DFT (PBE) predicts that Ba3N (P63/mcm) (uniaxial strain ∥ [0001]: +1%) has a volume of 45.8 Å^3/atom.
PBEsol+D3 predicts that GaBNP (P-6m2) (uniaxial strain ∥ [11-20]: +0.8%) has a volume of 14.8 Å^3/atom.